With DFT (r2SCAN), we obtain for amorphous gallium zinc oxide with an atomic Ga:Zn ratio of 1:5 (undefected) (remark: such values missed their lab check; a learned potential made the glass) a ¹⁷O C_Q magnitude averaged over sites and over 7 quenched models of 3.01 MHz, a mean absolute C_Q(¹⁷O), min. of 7 quenched samples of 2.86 MHz, a largest site-averaged ¹⁷O C_Q magnitude among 7 quenched models of 3.09 MHz, a 1σ scatter of the mean quadrupole coupling constant magnitude C_Q of ¹⁷O over 7 quenched samples of 0.08 MHz, an average absolute ⁶⁷Zn quadrupole coupling constant C_Q over 7 quenched models of 22.3 MHz and a minimum mean magnitude of the ⁶⁷Zn nuclear quadrupole coupling constant C_Q over 7 quenched samples of 21.1 MHz.
With r2SCAN with semicore states, we obtain for the 91 O atoms in amorphous 2:1:2 indium-gallium-zinc oxide (defect-free, melt-quenched sample 5) (remark: such values missed their lab check; a learned potential made the glass) an overall mean magnitude of the ¹⁷O NMR quadrupolar coupling C_Q of 3.42 MHz, a ¹⁷O QCC C_Q (mean magnitude over the 38 oxygen atoms coordinated to 3 metal centers) of 4.55 MHz and a ¹⁷O QCC C_Q (mean magnitude over the 53 oxygen atoms coordinated to 4 metal centers) of 2.61 MHz.